Simulation summary

When an O atom (neighbours Ga at 1.83 Å (which has 4 O), Ga at 1.88 Å (3 O), In at 2.09 Å (5 O); 3.16 Å from the defect) at an O vacancy (charge +1; the missing O was bonded to 2 Ga and 2 Zn; nearest metals Ga at 1.7 Å, Zn at 2.1 Å, Zn at 2.3 Å, Ga at 2.6 Å and Zn at 3.5 Å) in low-density amorphous structure of InGaZnO$_4$ at 5.24 grams per cubic centimetre is calculated with r²SCAN (remark: a learned potential made the glass; the structure isn't a minimum in HSE06; this form is never the stable one in HSE06), the s-orbital spin population in the atom's PAW sphere is 0.004 electrons and the p-orbital spin population in the atom's PAW sphere is 0.040 electrons.